{"compound": "amorphous InGaZnO4 (cooled at 270 K/ps)", "system": "O atom (bonded to 1 In, 1 Ga and 1 Zn; 3.52 Å from the defect) at an O vacancy holding one H (charge +1; as H on metal; the missing O was bonded to 1 In, 1 Ga and 2 Zn; nearest metals Ga at 1.9 Å, Zn at 2.4 Å, Zn at 2.5 Å, In at 2.8 Å and Ga at 3.3 Å)", "method": "LAK on r²SCAN geometries", "remark": "such values missed their lab check; a learned potential made the glass", "quadrupole coupling C_Q of ¹⁷O [MHz]": -4.44}